low-density non-crystalline InGaZnO4 (mass density 5.24 g/cm³), O atom (bonded to 1 In and 2 Ga; 3.58 Å from the defect) at an O vacancy (charge 0; the missing O was bonded to 2 In and 1 Zn; nearest metals In at 1.6 Å, In at 1.7 Å, Zn at 2.2 Å, Ga at 3.2 Å and Zn at 3.3 Å) by LAK on r2SCAN geometries (remark: such values missed their lab check; a learned potential made the glass) -> ¹⁷O quadrupole coupling C_Q (eQV_zz/h) 3.50 MHz